Within harmonic transition-state theory on optB88-vdW//rev-vdW-DF2, the reaction Ru(CH2CHCHCH2)(PhEt)* → Ru(CH2CHCHCH)(PhEt)* + H* on Ru(10-15) (PhEt: ethylbenzene) (remark: the same calculation in rev-vdW-DF2 missed its lab check on barriers; an adsorbate's ring lies on the surface, and has nearly left its metal) is found to have a lg(k$_{rev}$/s⁻¹) at 300 °C, site-normalised, unit coverages of -6.1.
Within harmonic transition-state theory on RPBE//rev-vdW-DF2, the reaction Rh(MeCp)(chd)* + H* → Rh(chd)* + MeCpH* on Rh(211) (MeCpH: 1-methylcyclopentadiene, chd: 1,3-cyclohexadiene) (remark: the saddle is only one stage's, and another may be higher; a lower path, on which other bonds change too, may exist; DFT didn't follow the whole path) is found to have a lg(k$_{rev}$/s⁻¹) at 300 °C, site-normalised, unit coverages of -13.8.